With HSE12s, we obtain for Sr3Cu2Ge3(110) surface [No. 63] (7.9 Å thin film) a density of states within about 0.2 eV of the Fermi level of 0.643 states/eV per atom.
Calculations on the (110) surface of Ti4Nb4Rh [I4/mmm] (13.6 Å film) with PBEsol yield a density of states within about 0.2 eV of the Fermi level of 1.345 states/eV per atom.
With PBEsol, we obtain for a (101) slab of ScAgAs2 (~11 Å thick, indexed on the ordered crystal's axes, outermost Ag replaced by Li) a density of states within about 0.2 eV of the Fermi level of 0.420 states/eV per atom.
With HSE12s, we obtain for the (110) surface of Pt3Ag7 [Pmm2] (9.2 Å film) (remark: doubtful) a density of states within about 0.2 eV of the Fermi level of 0.276 states/eV per atom.